Calculated properties

1. low-density a-InGaZnO4 (ρ = 5.24 g/cm³), In atom (bonded to 5 O; 3.52 Å from the defect) at an O vacancy (charge +2; the missing O was bonded to 1 In, 1 Ga and 1 Zn; nearest metals In at 2.2 Å, Zn at 2.7 Å, Ga at 2.8 Å, Zn at 3.0 Å and Zn at 3.2 Å): r2SCAN meta-GGA (remark: not checked against measurements; a learned potential made the glass; without the cell's charged background, about 0.2 eV higher per unit of positive charge; with the core hole its sign may differ) initial-state In 1s core-level binding energy shift relative to the In average in the defect-free film -0.03 eV, change in the atom's initial-state In 1s binding energy on introducing the defect 0.01 eV